DFT results

r²SCAN+U gives Ba2MnV2O9H in P2_1/m a shear modulus of 38 GPa and a Young's modulus of 98 GPa.
r²SCAN+U predicts that GdFeO3-type lanthanum titanium trioxide has a density of 6.18 g/cm³ and an energy above competing phases of -69 meV/atom.
r²SCAN+D4 gives a (10-1)-oriented surface of Bi(N3)3 (bismuth triazide) in P-1 a surface energy of 0.31 J/m².
the bands' velocities (r²SCAN, with PBEsol's spin-orbit correction) gives Pd2CoTe2 in Ibam a plasma energy in r2SCAN of 3.13 eV.
r²SCAN, with independent particles predicts that G-phase Fe16Ta6Si7 has a film's extinction coefficient k at 365 nm of 2.89 and a film's refractive index n at 365 nm of 2.53.
r2SCAN gives a (121)-oriented surface of Rh2BeO4 in Pnma a surface energy of 2.07 J/m².
r²SCAN, harmonic predicts that Ga4Ni2Er3 in P-6 has a lowest optical phonon at Γ (negative if imaginary) by r2SCAN of 82 cm⁻¹, a highest phonon at Γ without the LO shift by r2SCAN of 197 cm⁻¹, a lowest phonon among the waves that double the cell (negative if imaginary) by r2SCAN of 56 cm⁻¹, a most imaginary phonon (negative, or 0 if there is none) by r2SCAN of 0 cm⁻¹, a top of the phonon spectrum by r2SCAN of 218 cm⁻¹ and a mean phonon frequency by r2SCAN of 135 cm⁻¹.
PBEsol predicts that Hg7Na in Fm-3m has a logarithmic mean energy of the phonons that couple of 3.0 meV, a London penetration depth without defects of 56 nm, a coherence length without defects of 174 nm, a spread of the superconducting gap over the Fermi surface of 34 % and a product of λ and the phonons' mean square energy of 23 meV².